Calculated properties

## clean copper (111) surface, reaction Ru(EtCp)2 → Ru(EtCp)* + EtCp* (Ru(EtCp)2 = bis(ethylcyclopentadienyl)ruthenium) at a full inhibitor layer of hexanethiol (bound by HexSH → C6H13S* + ½ H2; 6.1 per nm²), supercell area 1.48 nm², p_gas = 10 Pa
transition-state theory on optB88-vdW//r2SCAN+rVV10 results
remark: not checked against measurements; from a constrained structure, not a true saddle; the inhibitors move aside, over an unknown barrier; with estimated vibrations
log10 of the rate constant of the reaction from the adsorbed state in s⁻¹ (250 °C): -100.0

## amorphous Al₂O₃ with 7.2×10¹⁴ OH/cm², reaction Ru(tmm)(CO)3 → Ru(tmm)(CO)2* + CO (Ru(tmm)(CO)3 = tricarbonyl(trimethylenemethane)ruthenium) at a full inhibitor layer of aniline (bound by aniline + OH* → C6H6N* + H2O; 4.5 per nm²), less one molecule per cell,, supercell area 1.11 nm², p_gas = 10 Pa
transition-state theory on HSE06-D3(BJ)//r2SCAN+rVV10 results
remark: not checked against measurements; from a constrained structure, not a true saddle; one patch of a glass that a learned potential made; the slab has a lower form; with estimated vibrations
log10 of the rate constant of the reaction from the adsorbed state in s⁻¹ (250 °C): -23.9

## β-Si₃N₄(0001) with surface group densities of 6.0 nm⁻² (OH) and 6.0 nm⁻² (NH), reaction O-H* + Ru(cymene)(chd) → O-Ru(chd)(cymene·H)* (Ru(cymene)(chd) = (1,3-cyclohexadiene)(p-cymene)ruthenium), supercell area 1.50 nm², p_gas = 10 Pa
transition-state theory on ωB97M-V//r2SCAN+rVV10 results
remark: r2SCAN+rVV10 missed its lab check on sticking probabilities; a lower path may exist; the saddle may be that of another motion; the slab has a lower form; with estimated vibrations
log10 of the rate constant of the reaction from the adsorbed state in s⁻¹ (250 °C): -5.7

## amorphous HfO₂ with 6.7×10¹⁴ OH/cm², reaction HfI4 → HfI3* + I*, supercell area 1.19 nm², p_gas = 10 Pa
transition-state theory on rev-vdW-DF2//r2SCAN+rVV10 results
remark: this method missed its lab check on sticking probabilities; one patch of a glass that a learned potential made
log10 of the rate constant of the reaction from the adsorbed state in s⁻¹ (250 °C): 5.8

## clean tungsten (110) surface, reaction Et2S → C2H5S* + C2H5* (Et2S = diethyl sulfide), supercell area 1.13 nm², p_gas = 10 Pa
transition-state theory on rev-vdW-DF2//r2SCAN+rVV10 results
remark: this method missed its lab check on sticking probabilities; with estimated vibrations
log10 of the rate constant of the reaction from the adsorbed state in s⁻¹ (250 °C): 5.7

## amorphous Ta₂O₅ with 4.7×10¹⁴ OH/cm², reaction O-H* + MoCl5 → O-MoCl4* + HCl at a full inhibitor layer of aniline (bound by aniline + OH* → C6H6N* + H2O; 3.9 per nm²), less one molecule per cell,, supercell area 1.27 nm², p_gas = 10 Pa
transition-state theory on HSE06-D3(BJ)//r2SCAN+rVV10 results
remark: not checked against measurements; one patch of a glass that a learned potential made; the adsorbed precursor is ionized, so this holds only at about one per cell; the slab has a lower form; with estimated vibrations
log10 of the rate constant of the reaction from the adsorbed state in s⁻¹ (400 °C): 7.8

## clean ruthenium (0001) surface, reaction [C2F3O2]* + Hf(NMe2)4 → NMe2* + [C2F3O2]Hf(NMe2)3* (Hf(NMe2)4 = tetrakis(dimethylamido)hafnium) at a full inhibitor layer of CF3COOH (bound by CF3COOH → C2O2F3* + ½ H2; 6.3 per nm²), less one molecule per cell,, supercell area 1.57 nm², p_gas = 10 Pa
transition-state theory on optB88-vdW//r2SCAN+rVV10 results
remark: not checked against measurements; from a constrained structure, not a true saddle; the adsorbed precursor is ionized, so this holds only at about one per cell; with estimated vibrations
log10 of the rate constant of the reaction from the adsorbed state in s⁻¹ (250 °C): -7.4

## amorphous SiO₂ with 4.1×10¹⁴ OH/cm², reaction O-[C4H12NSi]* + Ta(NMe2)5 → O-Ta(NMe2)4* + [C4H12NSi]NMe2 (Ta(NMe2)5 = pentakis(dimethylamido)tantalum) at a full inhibitor layer of bis(dimethylamino)dimethylsilane (bound by SiMe2(NMe2)2 + H* → SiC4H12N* + C2H7N; 2.1 per nm²), less one molecule per cell,, supercell area 1.45 nm², p_gas = 10 Pa
transition-state theory on rev-vdW-DF2//r2SCAN+rVV10 results
remark: not checked against measurements; from a constrained structure, not a true saddle; one patch of a glass that a learned potential made; the reference layer relaxed to a lower form; the slab has a lower form; with estimated vibrations
log10 of the rate constant of the reaction from the adsorbed state in s⁻¹ (250 °C): -4.2